TaBiScKO6 [P4mm] / DFT-PBE / hole conductivity effective mass (directional harmonic mean) 1.282 m_e
ordered In0.4Ga0.6P [R3m] / DFT-PBEsol / hole conductivity effective mass (directional harmonic mean) 0.206 m_e
zinc metasilicate (ZnSiO3) [Imm2] / DFT-PBEsol / hole conductivity effective mass (directional harmonic mean) 0.983 m_e
ordered CdSe0.4Te0.6 [I-4m2], external pressure of 3 GPa / DFT-PBE / hole conductivity effective mass (directional harmonic mean) 0.153 m_e
ordered SrZr0.5Ti0.5O3 [P4/mmm] / DFT-PBEsol (remark: doubtful) / hole conductivity effective mass (directional harmonic mean) 1.262 m_e
ordered Mg0.25Cd0.125Zn0.625O [R3m] / DFT-PBE / hole conductivity effective mass (directional harmonic mean) 0.733 m_e
CsGeI2Br [Pmmm], -2% uniaxial strain along [100] / GLLB-SC / hole conductivity effective mass (directional harmonic mean) 0.401 m_e
ordered AlSe0.5S0.5 [Cm] / PBEsol+D3(BJ) / hole conductivity effective mass (directional harmonic mean) 0.433 m_e
GeSiO4 [P63], at 6 GPa / WC / hole conductivity effective mass (directional harmonic mean) 1.974 m_e
Nb2TaPO10 [Pm] / optB86b-vdW / hole conductivity effective mass (directional harmonic mean) 1.938 m_e
Hf3N2O3 [Cmcm], -2.25% uniaxial strain along [100] / DFT-PBE (remark: doubtful) / hole conductivity effective mass (directional harmonic mean) 0.863 m_e
arsenopyrite iron arsenic sulfide, under +4.5% shear between [100] and [010] / DFT-PBE (remark: doubtful) / hole conductivity effective mass (directional harmonic mean) 1.657 m_e
Ge2Sc2S2Te3 [Cm] / DFT-PBE (remark: doubtful) / hole conductivity effective mass (directional harmonic mean) 0.398 m_e
ordered W0.75Mo0.25O3 [I4mm], external pressure of 2 GPa / DFT-PBEsol (remark: doubtful) / hole conductivity effective mass (directional harmonic mean) 1.639 m_e
WCs4TeO6 [P3] / DFT (LDA) (remark: doubtful) / hole conductivity effective mass (directional harmonic mean) 1.264 m_e
orthorhombic silver sulfate [Fddd] / DFT-r2SCAN / hole conductivity effective mass (directional harmonic mean) 1.331 m_e